Crystal, Space group, Method, Average Bader charge of Sc [e], Average Bader charge of Pd [e], Average Bader charge of Bi [e]
intermetallic ScPd12Bi3, P4/mmm, DFT-r2SCAN, 1.68, -0.31, 0.66